DFT results

| Crystal | System | Theory | Remark | H···N hydrogen-bond length [Å] |
|---|---|---|---|---|
| β-Si3N4(0001) with 6.0 NH2 and 6.0 NH per nm² | band of the antisymmetric N-H stretch of weakly hydrogen-bonded NH2 bonded to Si (one mode per cell) at the reacting site after the step N-H* + SiMe2(NMe2)2 → N-SiMe2(NMe2)* + HNMe2, 1.5 nm² cell | r²SCAN+rVV10 | the product may have lower forms | 2.38 |